- Ba₂BiTaO₆ [R3̄, #148]: r2SCAN heat of formation -2.77 eV per atom
- Sn3Sb5 [R-3m]: r2SCAN heat of formation 0.02 eV per atom
- CuSbSe2 [F-43m]: r2SCAN heat of formation -0.10 eV per atom; vs lab value: CuSbSe2 (Pnma): formation enthalpy = -98.5 kJ/mol (298 K, EMF)
- CaCuH₃ [Pm3̄m, #221]: PBE heat of formation -0.29 eV per atom
- Li₂Si₄O₉ [P1̄, #2]: r²SCAN+rVV10 heat of formation -2.89 eV per atom
- TlC₂N₃ [Imm2, #44]: r²SCAN+rVV10 heat of formation 0.27 eV per atom
- TaRe [Pm3̄m, #221]: r2SCAN heat of formation -0.51 eV per atom
- Ti₃Se₄S₂ [P3̄m1, #164]: PBEsol heat of formation -1.21 eV per atom